Relaxed structures from a DFT study of interstitial Cu at the In core of the 30° Shockley partial in InP (F-43m)

They can include metastable forms and reference structures, such as a clean host or a free molecule. Learned potentials proposed many of the starting structures, and made any amorphous part.

The defect in the perfect supercell (CuIn288P288), relaxed in r2SCAN:
577
Lattice="21.7031 -20.4618 0 21.7031 20.4618 0 0 0 16.707" pbc="T T T"
P 21.704 -17.902 0.001
In 24.116 -17.051 0.001
P 16.88 -14.49 0.001
P 24.113 -14.494 0
In 19.292 -13.638 0.001
In 26.524 -13.643 0.001
P 12.057 -11.082 0
P 19.291 -11.082 0
P 26.522 -11.085 0.001
In 14.468 -10.229 0
In 21.701 -10.23 0.001
In 28.932 -10.236 0.003
P 14.468 -7.672 0
P 21.701 -7.673 0
P 28.93 -7.677 0.002
In 9.647 -6.82 0
In 16.879 -6.819 0
In 24.111 -6.821 0.001
In 31.335 -6.826 0.011
P 9.646 -4.263 0
P 16.879 -4.262 0
P 24.112 -4.263 0.001
P 38.597 -4.269 0.021
In 4.824 -3.41 -0.001
In 12.057 -3.41 0
In 19.29 -3.41 0.001
In 26.52 -3.409 0.004
In 33.752 -3.405 0.014
P 4.822 -0.853 0
P 12.057 -0.852 0
P 19.291 -0.852 0
P 26.524 -0.853 0.001
P 40.998 -0.849 0.003
In 0.006 0.004 0.002
In 7.235 -0.001 0
In 14.468 -0.001 0
In 21.702 -0.001 0.001
In 28.932 0.003 0.003
In 36.172 0.015 0.011
P 7.233 2.556 0
P 14.468 2.558 0
P 21.703 2.557 0.001
P 28.937 2.559 0.001
P 36.172 2.566 0.002
In 9.645 3.407 0.001
In 16.879 3.409 -0.001
In 24.114 3.409 0.001
In 31.346 3.415 0.004
In 38.585 3.417 0.003
P 9.644 5.965 0.001
P 16.88 5.97 -0.001
P 24.116 5.967 0.001
P 31.349 5.97 0.001
In 12.055 6.812 0.002
In 19.294 6.814 0.001
In 26.527 6.82 0.001
In 33.76 6.824 0.001
P 12.055 9.374 0.003
P 19.297 9.373 0.004
P 26.528 9.377 0.001
In 14.466 10.215 0.009
In 21.709 10.226 0.001
In 28.939 10.231 0.001
P 14.479 12.777 0.021
P 21.709 12.785 0.004
P 28.939 12.788 0
In 16.887 13.636 0.009
In 24.122 13.64 0.001
P 24.113 16.198 -0.002
In 19.306 17.059 0.009
In 20.5 -17.048 2.089
P 20.497 -14.492 2.089
P 27.73 -14.495 2.089
In 15.674 -13.637 2.089
In 22.908 -13.64 2.089
P 15.674 -11.081 2.089
P 22.907 -11.083 2.089
P 30.14 -11.087 2.089
In 10.852 -10.229 2.089
In 18.085 -10.229 2.089
In 25.317 -10.232 2.089
P 10.852 -7.672 2.088
P 18.085 -7.672 2.089
P 25.317 -7.674 2.089
P 32.552 -7.678 2.091
In 13.263 -6.819 2.089
In 20.495 -6.82 2.089
In 27.725 -6.822 2.091
In 34.959 -6.826 2.1
P 6.028 -4.263 2.087
P 13.262 -4.262 2.089
P 20.496 -4.262 2.089
P 27.734 -4.264 2.087
P 34.972 -4.268 2.087
In 8.441 -3.411 2.088
In 15.673 -3.41 2.089
In 22.907 -3.41 2.09
In 30.143 -3.409 2.09
In 37.38 -3.402 2.1
P 1.208 -0.852 2.089
P 8.439 -0.853 2.088
P 15.674 -0.852 2.088
P 22.908 -0.853 2.09
P 30.144 -0.854 2.088
P 37.38 -0.849 2.091
In 3.62 0.001 2.089
In 10.851 -0.002 2.089
In 18.085 -0.001 2.088
In 25.318 0 2.09
In 32.553 -0.001 2.09
In 39.793 0.007 2.092
P 3.617 2.558 2.089
P 10.851 2.556 2.089
P 18.085 2.558 2.088
P 25.32 2.557 2.09
P 32.556 2.555 2.087
P 39.79 2.562 2.089
In 6.029 3.409 2.089
In 13.262 3.406 2.089
In 20.497 3.407 2.089
In 27.73 3.411 2.09
In 34.965 3.417 2.091
P 13.263 5.965 2.089
P 20.499 5.965 2.09
P 27.732 5.967 2.089
P 34.966 5.972 2.089
In 8.438 6.816 2.09
In 15.675 6.812 2.09
In 22.911 6.818 2.089
In 30.143 6.821 2.09
P 15.677 9.372 2.092
P 22.912 9.376 2.09
P 30.144 9.378 2.089
In 10.846 10.224 2.092
In 18.089 10.224 2.09
In 25.324 10.23 2.089
P 18.091 12.785 2.092
P 25.323 12.787 2.089
In 20.504 13.64 2.09
In 27.735 13.641 2.089
P 20.504 16.197 2.092
In 22.916 17.053 2.09
P 21.704 -17.903 4.177
In 24.116 -17.05 4.177
P 16.88 -14.491 4.177
P 24.113 -14.493 4.177
In 19.292 -13.638 4.177
In 26.525 -13.643 4.177
P 12.057 -11.082 4.177
P 19.29 -11.082 4.177
P 26.523 -11.085 4.177
In 14.468 -10.228 4.177
In 21.701 -10.23 4.177
In 28.933 -10.234 4.177
P 14.468 -7.672 4.177
P 21.701 -7.673 4.177
P 28.934 -7.676 4.177
In 9.647 -6.82 4.177
In 16.879 -6.819 4.177
In 24.11 -6.82 4.177
In 31.341 -6.823 4.178
P 9.645 -4.263 4.177
P 16.879 -4.262 4.177
P 24.116 -4.263 4.177
P 31.35 -4.266 4.178
P 38.589 -4.265 4.177
In 4.827 -3.41 4.177
In 12.057 -3.411 4.177
In 19.29 -3.41 4.177
In 26.527 -3.41 4.177
In 33.757 -3.408 4.178
P 4.824 -0.853 4.177
P 12.056 -0.853 4.177
P 19.29 -0.852 4.177
P 26.527 -0.853 4.178
P 33.763 -0.854 4.178
P 40.998 -0.851 4.177
In 0.005 0.003 4.177
In 7.236 -0.001 4.177
In 14.468 -0.002 4.177
In 21.701 -0.001 4.177
In 28.936 0 4.177
In 36.171 0.008 4.177
P 7.234 2.557 4.177
P 14.468 2.556 4.177
P 21.703 2.556 4.177
P 28.938 2.556 4.177
P 36.172 2.562 4.177
In 9.645 3.407 4.177
In 16.88 3.405 4.177
In 24.114 3.409 4.177
In 31.349 3.408 4.177
In 38.584 3.416 4.177
P 9.644 5.966 4.177
P 16.882 5.964 4.177
P 24.116 5.966 4.177
P 31.35 5.966 4.177
In 12.055 6.814 4.177
In 19.293 6.816 4.177
In 26.527 6.82 4.177
In 33.759 6.824 4.177
P 12.056 9.374 4.177
P 19.295 9.375 4.177
P 26.528 9.377 4.177
In 14.467 10.223 4.177
In 21.707 10.228 4.177
In 28.939 10.231 4.177
P 14.472 12.783 4.177
P 21.707 12.786 4.177
P 28.939 12.789 4.177
In 16.883 13.639 4.177
In 24.12 13.641 4.177
P 24.118 16.198 4.177
In 19.298 17.056 4.177
In 20.5 -17.048 6.265
P 20.497 -14.492 6.265
P 27.73 -14.495 6.265
In 15.674 -13.637 6.265
In 22.908 -13.64 6.265
P 15.674 -11.081 6.265
P 22.907 -11.083 6.265
P 30.14 -11.087 6.265
In 10.852 -10.229 6.265
In 18.085 -10.229 6.265
In 25.317 -10.232 6.265
P 10.852 -7.672 6.265
P 18.085 -7.672 6.266
P 25.316 -7.674 6.265
P 32.552 -7.678 6.264
In 13.263 -6.819 6.265
In 20.495 -6.82 6.265
In 27.725 -6.822 6.264
In 34.959 -6.826 6.255
P 6.028 -4.263 6.267
P 13.262 -4.262 6.266
P 20.496 -4.262 6.265
P 27.734 -4.264 6.267
P 34.973 -4.268 6.269
In 8.441 -3.411 6.266
In 15.673 -3.41 6.266
In 22.907 -3.41 6.264
In 30.143 -3.409 6.266
In 37.38 -3.402 6.255
P 1.208 -0.852 6.265
P 8.439 -0.853 6.266
P 15.674 -0.852 6.266
P 22.908 -0.853 6.265
P 30.144 -0.854 6.267
P 37.38 -0.849 6.264
In 3.62 0.001 6.265
In 10.851 -0.002 6.266
In 18.085 -0.001 6.266
In 25.318 0 6.265
In 32.553 -0.001 6.266
In 39.793 0.007 6.263
P 3.617 2.558 6.265
P 10.851 2.556 6.266
P 18.085 2.558 6.267
P 25.32 2.557 6.265
P 32.556 2.555 6.267
P 39.79 2.562 6.265
In 6.029 3.409 6.265
In 13.262 3.406 6.266
In 20.497 3.407 6.266
In 27.73 3.411 6.264
In 34.964 3.417 6.263
P 13.263 5.965 6.265
P 20.499 5.965 6.265
P 27.732 5.968 6.265
P 34.966 5.972 6.265
In 8.438 6.816 6.265
In 15.675 6.812 6.264
In 22.91 6.818 6.265
In 30.143 6.821 6.264
P 15.678 9.372 6.262
P 22.912 9.376 6.265
P 30.144 9.378 6.265
In 10.846 10.224 6.263
In 18.089 10.224 6.264
In 25.324 10.23 6.265
P 18.091 12.784 6.262
P 25.323 12.787 6.265
In 20.504 13.64 6.264
In 27.735 13.641 6.265
P 20.504 16.197 6.262
In 22.916 17.053 6.264
In 31.335 -6.826 8.343
P 38.597 -4.269 8.333
In 33.752 -3.405 8.342
In 36.172 0.015 8.343
In 14.466 10.214 8.346
P 14.479 12.777 8.333
P 21.71 12.785 8.35
In 16.887 13.636 8.345
In 19.306 17.059 8.345
P 21.704 -17.902 8.353
In 24.116 -17.051 8.353
P 16.88 -14.49 8.354
P 24.113 -14.494 8.354
In 19.292 -13.638 8.353
In 26.524 -13.643 8.353
P 12.057 -11.082 8.354
P 19.29 -11.082 8.354
P 26.522 -11.085 8.354
In 14.468 -10.228 8.354
In 21.701 -10.23 8.354
In 28.931 -10.236 8.352
P 14.468 -7.672 8.354
P 21.701 -7.673 8.354
P 28.929 -7.677 8.353
In 9.647 -6.82 8.354
In 16.879 -6.819 8.354
In 24.111 -6.821 8.353
P 9.646 -4.263 8.354
P 16.879 -4.262 8.354
P 24.112 -4.263 8.353
P 31.35 -4.268 8.362
In 4.824 -3.41 8.355
In 12.057 -3.41 8.354
In 19.29 -3.41 8.354
In 26.52 -3.409 8.351
P 4.822 -0.853 8.354
P 12.057 -0.852 8.354
P 19.291 -0.852 8.354
P 26.524 -0.853 8.354
P 33.765 -0.853 8.362
P 40.998 -0.849 8.351
In 0.006 0.004 8.352
In 7.235 -0.001 8.354
In 14.468 -0.001 8.354
In 21.702 -0.001 8.354
In 28.932 0.003 8.351
P 7.233 2.556 8.354
P 14.468 2.558 8.354
P 21.703 2.557 8.354
P 28.937 2.559 8.354
P 36.172 2.566 8.353
In 9.645 3.406 8.354
In 16.879 3.409 8.355
In 24.114 3.409 8.354
In 31.346 3.415 8.351
In 38.585 3.417 8.352
P 9.644 5.965 8.354
P 16.88 5.97 8.356
P 24.116 5.967 8.354
P 31.349 5.97 8.353
In 12.055 6.812 8.352
In 19.294 6.814 8.353
In 26.527 6.82 8.353
In 33.76 6.824 8.353
P 12.055 9.374 8.351
P 19.297 9.373 8.35
P 26.528 9.377 8.353
In 21.709 10.226 8.353
In 28.939 10.231 8.353
P 28.939 12.788 8.354
In 24.122 13.64 8.353
P 24.113 16.198 8.356
In 20.501 -17.046 10.441
P 20.497 -14.491 10.442
P 27.729 -14.496 10.442
In 15.674 -13.637 10.442
In 22.909 -13.64 10.442
P 15.674 -11.081 10.442
P 22.907 -11.083 10.442
P 30.136 -11.089 10.442
In 10.852 -10.229 10.442
In 18.085 -10.229 10.442
In 25.317 -10.232 10.442
P 10.852 -7.672 10.442
P 18.085 -7.672 10.442
P 25.316 -7.674 10.442
P 32.529 -7.685 10.44
In 34.931 -6.868 10.386
In 13.263 -6.819 10.442
In 20.495 -6.82 10.442
In 27.724 -6.822 10.441
P 6.029 -4.263 10.443
P 13.263 -4.262 10.442
P 20.496 -4.262 10.442
P 27.724 -4.264 10.441
In 8.441 -3.41 10.442
In 15.674 -3.41 10.442
In 22.906 -3.41 10.442
In 30.126 -3.404 10.437
In 37.41 -3.362 10.386
P 1.204 -0.854 10.442
P 8.44 -0.853 10.442
P 15.674 -0.852 10.442
P 22.908 -0.853 10.442
P 30.139 -0.85 10.442
P 37.379 -0.825 10.44
In 3.618 -0.001 10.443
In 10.852 -0.001 10.442
In 18.085 -0.001 10.442
In 25.317 0.001 10.442
In 32.543 0.013 10.437
In 39.8 0.014 10.436
P 3.615 2.556 10.442
P 10.851 2.558 10.442
P 18.086 2.558 10.443
P 25.32 2.557 10.442
P 32.553 2.565 10.441
P 39.79 2.566 10.442
In 6.028 3.408 10.442
In 13.263 3.408 10.443
In 20.498 3.407 10.442
In 27.73 3.412 10.442
In 34.964 3.418 10.441
P 13.262 5.969 10.442
P 20.499 5.966 10.442
P 27.732 5.968 10.442
P 34.966 5.972 10.442
In 8.436 6.814 10.442
In 15.673 6.818 10.444
In 22.911 6.817 10.442
In 30.143 6.822 10.442
P 15.676 9.386 10.441
P 22.912 9.376 10.441
P 30.144 9.379 10.442
In 10.842 10.215 10.436
In 18.096 10.215 10.439
In 25.324 10.229 10.442
P 18.102 12.777 10.423
P 25.323 12.787 10.442
In 20.515 13.636 10.439
In 27.735 13.641 10.442
P 20.49 16.194 10.44
In 22.91 17.052 10.444
P 34.987 -4.278 10.48
P 21.7 -17.906 12.53
In 24.114 -17.053 12.53
P 16.88 -14.49 12.531
P 24.112 -14.496 12.531
In 19.292 -13.638 12.53
In 26.523 -13.645 12.531
P 12.057 -11.081 12.53
P 19.29 -11.082 12.531
P 26.522 -11.086 12.531
In 14.468 -10.228 12.53
In 21.701 -10.23 12.531
In 28.931 -10.237 12.531
P 14.468 -7.672 12.53
P 21.701 -7.673 12.531
P 28.929 -7.677 12.531
In 9.647 -6.82 12.53
In 16.879 -6.819 12.531
In 24.11 -6.821 12.531
In 31.334 -6.826 12.531
Cu 36.172 -5.117 12.533
P 9.646 -4.263 12.531
P 16.879 -4.262 12.531
P 24.111 -4.263 12.531
P 31.322 -4.27 12.531
P 38.54 -4.279 12.531
In 4.825 -3.41 12.531
In 12.057 -3.41 12.531
In 19.29 -3.41 12.531
In 26.519 -3.409 12.531
In 33.692 -3.362 12.531
P 4.823 -0.853 12.531
P 12.057 -0.852 12.531
P 19.291 -0.852 12.531
P 26.523 -0.852 12.531
P 40.985 -0.853 12.531
P 33.757 -0.826 12.531
In 0.001 -0.001 12.53
In 7.235 0 12.531
In 14.468 -0.001 12.531
In 21.702 -0.001 12.531
In 28.93 0.004 12.531
In 36.171 0.015 12.531
P 7.234 2.558 12.531
P 14.468 2.558 12.531
P 21.703 2.557 12.531
P 28.936 2.56 12.531
P 36.172 2.566 12.531
In 9.646 3.409 12.531
In 16.88 3.408 12.531
In 24.114 3.409 12.531
In 31.345 3.416 12.531
In 38.586 3.418 12.531
P 9.646 5.97 12.531
P 16.881 5.969 12.531
P 24.116 5.967 12.531
P 31.349 5.971 12.531
In 12.058 6.818 12.531
In 19.295 6.813 12.531
In 26.527 6.82 12.531
In 33.759 6.825 12.53
P 12.054 9.386 12.531
P 19.297 9.374 12.531
P 26.528 9.377 12.531
In 14.468 10.214 12.531
In 21.711 10.225 12.531
In 28.939 10.231 12.531
P 14.469 12.834 12.53
P 21.709 12.784 12.53
P 28.939 12.788 12.531
In 16.947 13.593 12.531
In 24.122 13.64 12.53
P 24.114 16.197 12.53
In 19.307 17.057 12.531
In 20.501 -17.046 14.62
P 20.497 -14.491 14.619
P 27.729 -14.496 14.619
In 15.674 -13.637 14.619
In 22.909 -13.64 14.619
P 15.674 -11.081 14.619
P 22.907 -11.083 14.619
P 30.136 -11.089 14.62
In 10.852 -10.229 14.619
In 18.085 -10.229 14.619
In 25.317 -10.232 14.619
P 10.852 -7.672 14.619
P 18.085 -7.672 14.619
P 25.316 -7.674 14.619
P 32.529 -7.685 14.621
In 13.263 -6.819 14.619
In 20.495 -6.82 14.619
In 27.724 -6.822 14.621
P 6.029 -4.264 14.619
P 13.263 -4.262 14.619
P 20.496 -4.263 14.619
P 27.724 -4.264 14.62
P 34.987 -4.278 14.583
In 8.441 -3.41 14.619
In 15.674 -3.41 14.619
In 22.906 -3.41 14.62
In 30.126 -3.404 14.625
P 1.204 -0.854 14.619
P 8.44 -0.853 14.619
P 15.674 -0.852 14.619
P 22.908 -0.853 14.62
P 30.139 -0.85 14.62
P 37.379 -0.825 14.621
In 3.619 -0.001 14.619
In 10.852 -0.001 14.619
In 18.085 -0.001 14.619
In 25.317 0.001 14.62
In 32.543 0.013 14.626
In 39.8 0.014 14.625
P 3.616 2.556 14.619
P 10.851 2.558 14.619
P 18.086 2.558 14.619
P 25.32 2.557 14.62
P 32.553 2.565 14.62
P 39.79 2.566 14.62
In 6.028 3.408 14.619
In 13.262 3.408 14.619
In 20.498 3.407 14.619
In 27.73 3.412 14.62
In 34.964 3.418 14.621
P 13.262 5.969 14.619
P 20.499 5.966 14.62
P 27.732 5.968 14.619
P 34.966 5.972 14.619
In 8.436 6.814 14.62
In 15.673 6.818 14.617
In 22.911 6.817 14.619
In 30.143 6.822 14.62
P 15.676 9.386 14.621
P 22.912 9.376 14.62
P 30.144 9.379 14.619
In 10.842 10.215 14.625
In 18.096 10.215 14.622
In 25.324 10.229 14.619
P 18.102 12.777 14.638
P 25.323 12.787 14.619
In 20.515 13.636 14.622
In 27.735 13.641 14.619
P 20.49 16.194 14.621
In 22.91 17.052 14.617
In 34.931 -6.868 14.675
In 37.41 -3.362 14.676
P 31.35 -4.268 16.7
P 33.765 -0.853 16.7
